compound; symmetry; case; method; lattice constant a [Å]; lattice constant c [Å]; mean distance from the doped site to its 4 nearest neighbours [Å]; change in volume per atom [%]
ordered In0.25Ga0.5Al0.25P; P-42m; Ge-on-Ga substitution (GeGa), 1 in 8; DFT (r2SCAN); 5.586; 5.587; 2.440; 1.006